An Y–La defect pair (Y_{Hf}–La_{Hf}) in HZO (HfZrO4) (space group Pc) (defect with net charge 0 in the polar orthorhombic polymorph, (001) planes occupied alternately by hafnium and zirconium) was studied in DFT-r2SCAN (remark: such values missed their lab check, which had only other elements), where its initial-state Zr 3d binding-energy shift from the perfect crystal (one atom 4.8 Å from the defect's centre) equals 0.34 eV. Within DFT-r2SCAN, an Al–Al defect pair (Al_{Zr}–Al_{Zr}) in monoclinic zirconia (charge state -2) (remark: such values missed their lab check, which had only other elements) is found to have an initial-state Zr 3d binding-energy shift from the perfect crystal (one atom 2.8 Å from the defect's centre) of -0.46 eV.